Calculated properties

crystal	space group	experimental value	theory	remark	heat of formation [eV per atom]
LiPt$_{2}$Sn	Fm$\bar{3}$m, No. 225	-	optB88-vdW	-	-0.6
CGeSnTa	Pmm2, No. 25	-	optB88-vdW	doubtful: it includes the strain energy of another functional's geometry	0.6
MoSSe	P3m1, No. 156	-	DFT-LDA	doubtful: it includes the strain energy of another functional's geometry	-0.9
Mn$_{3}$Ni$_{4}$Pd	Cmmm, No. 65	-	DFT (PBE)	-	-0.1
HfO$_{6}$Pb$_{2}$V	P4mm, No. 99	-	PBE+U	-	-2.6
Ta$_{2}$O$_{5}$ (tantala)	Pbam, No. 55	Ta2O5 (phase not stated): formation enthalpy = -2090 kJ/mol, or -3.09 eV/atom (298 K)	DFT (PBE)	-	-2.7
PbS$_{4}$W	I4$_{1}$/a, No. 88	-	DFT (PBE)	-	-0.4
As$_{2}$Ba$_{2}$O$_{2}$Zn$_{3}$	I4/mmm, No. 139	-	r2SCAN meta-GGA	-	-1.5
Pt$_{4}$S$_{2}$Se$_{3}$Te$_{3}$	P3m1, No. 156	-	DFT-LDA	doubtful: it includes the strain energy of another functional's geometry	-0.4
ZrPtS2Se2	P3m1	-	MACE-MPA-0 (machine-learned potential)	doubtful: it includes the strain energy of another functional's geometry	-0.9
AlAs$_{6}$B$_{5}$	Amm2, No. 38	-	revPBE	doubtful: it includes the strain energy of another functional's geometry	0.4
B$_{3}$N$_{4}$Sc	Pmm2, No. 25	-	PET-OMat-S (machine-learned potential)	doubtful: it includes the strain energy of another functional's geometry	-0.5